HgZn3S4 in Amm2, Ima2 order | hybrid DFT (HSE06) | energy relative to the P-43m order: 7.555 meV/atom
ScB3N4 in Amm2, Imm2 order | OFR2 (remark: doubtful: a label or description may not fit the structure that was computed) | energy relative to the P-43m order: -187.5 meV/atom
NaAg<sub>3</sub>HfS<sub>4</sub> in P-42m | MS0 (remark: doubtful: it includes the strain energy of another functional's geometry) | energy relative to the P-43m order: 141.9 meV/atom